According to DFT-r2SCAN, Pt4AsS7 in P2/m has a mass density of 7.48 g/cm3, a formation energy ΔEcp relative to the most competing phases of 28 meV per atom and an E_coh per atom of 4.30 eV atom⁻¹. At the DFT-r2SCAN level, MgAlGe in #129 shows a mass density of 3.74 g/cm3, a formation energy ΔEcp relative to the most competing phases of 139 meV per atom, an E_coh per atom of 3.12 eV atom⁻¹ and a total DOS at the Fermi energy of 0.32 per eV per atom. At the DFT-r2SCAN level, Ho3MnNi4Sb4 in #215 shows a mass density of 8.77 g/cm3, a formation energy ΔEcp relative to the most competing phases of 62 meV per atom and a total DOS at the Fermi energy of 0.27 per eV per atom. According to r2SCAN+rVV10, Cs2(NO3)(N3) in #113 has a mass density of 3.65 g/cm3, a formation energy ΔEcp relative to the most competing phases of 43 meV per atom and an E_coh per atom of 4.00 eV atom⁻¹. At the rev-vdW-DF2 level, CaHf2O2N2 in #166 shows a mass density of 7.57 g/cm3. At the DFT-r2SCAN level, Hf6MoN7 in #148 shows a mass density of 13.15 g/cm3, a formation energy ΔEcp relative to the most competing phases of 101 meV per atom, an E_coh per atom of 7.20 eV atom⁻¹ and a total DOS at the Fermi energy of 0.43 per eV per atom. At the DFT-r2SCAN level, LaAu2Zn3 in #191 shows a mass density of 10.52 g/cm3, a formation energy ΔEcp relative to the most competing phases of 4 meV per atom, an E_coh per atom of 3.06 eV atom⁻¹ and a total DOS at the Fermi energy of 0.52 per eV per atom. At the DFT-r2SCAN level, CsHf3Bi4As in P6/mmm shows a mass density of 8.88 g/cm3, a formation energy ΔEcp relative to the most competing phases of 131 meV per atom, an E_coh per atom of 3.92 eV atom⁻¹ and a total DOS at the Fermi energy of 0.31 per eV per atom. According to DFT-r2SCAN, TlGe2PTe4 in R3m has a mass density of 6.42 g/cm3, a formation energy ΔEcp relative to the most competing phases of 122 meV per atom and an E_coh per atom of 2.79 eV atom⁻¹. At the r2SCAN+rVV10 level, Ga8Bi3Sb5 in #1 shows a mass density of 6.30 g/cm3, a formation energy ΔEcp relative to the most competing phases of 5 meV per atom, an E_coh per atom of 2.99 eV atom⁻¹ and a total DOS at the Fermi energy of 0.00 per eV per atom. At the r2SCAN+D4 level, Tm2ZnO2Cl4 in #164 shows a mass density of 5.45 g/cm3 and a formation energy ΔEcp relative to the most competing phases of 16 meV per atom. According to r2SCAN+rVV10, (C2H6)(CH4)(HCl)2(PBrF2) in P1 has a mass density of 1.59 g/cm3, a formation energy ΔEcp relative to the most competing phases of 44 meV per atom and an E_coh per atom of 3.48 eV atom⁻¹. According to r2SCAN+U, NiMo(BO3)2 in R-3 has a mass density of 4.85 g/cm3 and a formation energy ΔEcp relative to the most competing phases of -12 meV per atom. As measured, MgTiO3 (R-3) has a density of 3.91 g/cm³ (298 K). At the r2SCAN+U level, LiNbO3-type MgTiO3 in #161 shows a mass density of 3.91 g/cm3. According to r2SCAN+U, Ag2NiSnO4 in #10 has a mass density of 7.18 g/cm3 and a formation energy ΔEcp relative to the most competing phases of -34 meV per atom. According to r2SCAN+rVV10, LiCuIn2Te4 in I-4 has a mass density of 5.41 g/cm3, a formation energy ΔEcp relative to the most competing phases of 6 meV per atom and an E_coh per atom of 3.17 eV atom⁻¹.